Within r²SCAN, an Ag_Au center in AuAl (space group Pnma) (6.25% Ag substitution) (remark: doubtful: the cells may differ in a second way, such as a distortion that only some of them made, so their differences needn't come from the stated change) is found to have a lattice constant a of 6.356 angstrom, a b of 3.416 angstrom, a c of 6.331 angstrom, an average bond length at the dopant site (10 nearest neighbors) of 2.841 angstrom and a relative change in mean atomic volume of -0.434 %.

An Al_Si center in LaAg2Si2 (space group I4/mmm) (substituted fraction x = 1/10) was studied in r²SCAN, where its lattice constant a equals 4.316 angstrom, its c equals 10.69 angstrom, its average bond length at the dopant site (5 nearest neighbors) equals 2.580 angstrom and its relative change in mean atomic volume equals 0.664 %.

Mg3Zn4S5Se2 (space group R3m) was studied in HSE12, where its calculated widest DOS gap near the Fermi level EF equals 3.315 eV and its calculated ε(lowest unoccupied) − ε(highest occupied) equals 3.315 eV.

Within PBEsol, a neutral Va_P center in V3P (space group Pm-3n) (32-atom cell, V-rich growth conditions) is found to have a formation energy E_f of 3.47 eV.

Within OFR2, a neutral Se vacancy (3-fold site) in Mo6SnSe8 (space group R-3) (30-atom cell) is found to have an electronic density of states near the Fermi level (within about 0.4 eV) of 0.479 states/eV per atom.

Within r²SCAN, Pb substituting for As in PdAsO4 (space group I41md) (1 in 6) is found to have an electronic density of states near the Fermi level (within about 0.4 eV) of 0.286 states/eV per atom.

Within r²SCAN, a Sn_Ga center (site 2 of 2) in InGa2BP4 (space group R3m) (substituted fraction x = 1/8) is found to have a calculated ε(lowest unoccupied) − ε(highest occupied) of 0.000 eV.

Within PBEsol, a MgHfCuZn(110) slab (space group F-43m) (film 9.0 angstroms in thickness) is found to have a WF of 4.25 eV.

Within OFR2, BaS3 (barium trisulfide) (space group Aea2) (remark: doubtful: it includes the strain energy of another functional's geometry) is found to have a formation energy per atom of -1.21 eV atom⁻¹.

Within r²SCAN, a Cs2BeO2(010) slab (space group C2/m) (film 11.7 angstroms in thickness) is found to have an E_surf of 0.19 J m⁻².

Within EV93, a Pb2CdSTe2(11-20) slab (space group P-3m1) (film 10.8 angstroms in thickness) is found to have an electron affinity of 3.12 eV.

Within HISS, a HCoOCl(11-20) slab (space group P63mc) (film 6.6 angstroms in thickness) is found to have a calculated electronic band gap of 5.54 eV.

A Si_In center (site 3 of 5) in In5Ga2P3Sb4 (space group Cm) (substituted fraction x = 1/15) was studied in PET-MAD-S 1.6 (machine-learned potential), where its substitution energy E_sub equals 0.67 eV.

A neutral V_N center in Ti5Mo3C2N2 (space group C2) (36-atom supercell, elemental reference states) was studied in PET-OMAD-S (machine-learned potential), where its formation energy E_f equals 3.97 eV.

Within r²SCAN, a MnPt2Al(110) slab (space group P4/mmm) (film 12.1 angstroms in thickness) (remark: not the ground state) is found to have an electronic density of states near the Fermi level (within about 0.2 eV) of 0.358 states/eV per atom, a spin polarization near the Fermi level of -7.96 % and a maximum spin magnetic moment on a single atom of 4.482 Bohr magnetons.

Within PBEsol, a Ti3WRu4(11-20) slab (space group R-3m) (film 8.6 angstroms in thickness) is found to have a WF of 4.64 eV.